Calculated properties

r2SCAN+rVV10 shifted to the HSE06 gap run on Cs1 Np2 Rb3 S6 [C2/m, No. 12] finished: calculated offset of the absorption onset above the band gap = 0.12 eV, E_onset (direct absorption, α = 10/μm) = 3.47 eV, 589 nm absorption coefficient due to k-conserving transitions = 0.00 per μm, ideal PCE at 0.5 μm absorber thickness (direct transitions only) = 15.2 %
r2SCAN run on ZnSc3N2 [P63/mmc] finished: resistivity × MFP, worst axis = 62.7 ×10⁻¹⁶ Ω m², spin polarization of the current = 18 %